Computed values

At the r2SCAN meta-GGA level, SrBe6ON4 [C2/c] shows a formation energy of -1.5 eV/atom.
At the r²SCAN+U level, AlNiO4Zn [C2/c, No. 15] shows a formation energy of -2.1 eV/atom.
According to r²SCAN+U+rVV10, Br4Cu2Mn [I-42m, No. 121] has a formation energy of -0.7 eV/atom.
According to r²SCAN+rVV10, Cu3TiTe3Se [R3m] has a formation energy of -0.4 eV/atom.